compound; system; functional; remark; result
O at the Σ11 (113)[1-10] symmetric tilt grain boundary in bcc Mo; Γ = 1/0.99 atoms/nm²; DFT (r2SCAN); only its sign was checked against measurements; "ΔW_sep per solute atom (Rice-Wang), solute at the most stable site of either fracture surface, negative for embrittlement -1.66 eV; work of separation with solute minus that without, per area (solute at the most stable site of either fracture surface) -0.27 J m-2"
substitutional P on W sites at the WSi2(110)/TiN(111) interface (tetragonal WSi2, Ti-terminated TiN); 1 solute per 0.71 nm², 4:9 surface unit cell match, twist angle 0.2°, TiN strain 1.2% and 0.4%; DFT (r2SCAN); "this method missed its lab check; an idealized interface, with no sites tried inside the TiN; the conductor would break within itself first"; "solute-induced change in the work of separation per solute atom in the Rice-Wang model, solute on the TiN side after fracture (negative = embrittling) -2.74 eV; change in Griffith work of interfacial separation due to the solute, per unit area, solute on the TiN free surface after cleavage -0.62 J m-2"
Ag at the fcc Cu Σ9 (221)[1-10] symmetric tilt GB; Γ = 1/0.77 atoms/nm²; DFT (r2SCAN); only its sign was checked against measurements; "solute-induced change in the work of separation per solute atom in the Rice-Wang model, solute staying where cleavage leaves it (negative = embrittling) -0.31 eV; Δ(2γ_int), solute left at its as-cleaved site -0.06 J m-2"
interstitial F at the coincidence interface of NiAl(110) with Ta-terminated WC-type TaN(0001); 1 solute per 1.51 nm², 13:20 surface unit cell match, twist angle 16.1°, TaN strain 1.5% and -0.6%; DFT (PBEsol); "the same calculation in r2SCAN missed its lab check; an idealized interface, with no sites tried inside the TaN; the conductor would break within itself first"; solute-induced change in the work of separation per solute atom in the Rice-Wang model, solute on the NiAl side after fracture (negative = embrittling) -2.37 eV
interstitial H at the coincidence interface of B20 CoSi(001) with Ru(0001); 1 solute per 0.96 nm², 5:15 surface unit cell match, twist angle 11.6°, Ru strain 2.5% and -1.4%; DFT (PBEsol); "the same calculation in r2SCAN missed its lab check; an idealized interface, with no sites tried inside the Ru; the interface was relaxed in a higher electronic state; the conductor would break within itself first"; solute-induced change in the work of separation per solute atom in the Rice-Wang model, solute on the CoSi side after fracture (negative = embrittling) -0.27 eV
Si-site Ru at the (131) twin boundary in the C54 phase of TiSi2; 1 solute atom per 0.73 nm², axes chosen with a < b < c; DFT (PBEsol); not checked against measurements; solute-induced change in the work of separation per solute atom in the Rice-Wang model, solute staying where cleavage leaves it (negative = embrittling) 0.62 eV
Co in place of Cu at the Σ = 5 (310) symmetric tilt grain boundary (tilt axis [001]) in θ-CuAl2; Γ = 1/0.91 atoms/nm²; RPBE; not checked against measurements; ΔW_sep per solute atom (Rice-Wang), solute at the most stable site of either fracture surface, negative for embrittlement 0.05 eV
Mo solute at the (10-11)[1-210] symmetrical tilt grain boundary in hcp Ru; Γ = 1/0.66 atoms/nm²; DFT (PBEsol); only its sign in r2SCAN was checked against measurements; ΔW_sep per solute atom (Rice-Wang), solute at the most stable site of either fracture surface, negative for embrittlement -0.04 eV